At the DFT-r2SCAN level, monoclinic SrLaTiN3 (space group C2/c, No. 15) shows a density of 5.27 g/cm³, an energy above competing phases of -16 meV/atom and a cohesive energy of 5.73 eV/atom.

According to DFT-PBEsol, orthorhombic Pt5Si3 (space group Amm2, No. 38) has a shear modulus of 53 GPa and a Young's modulus of 147 GPa.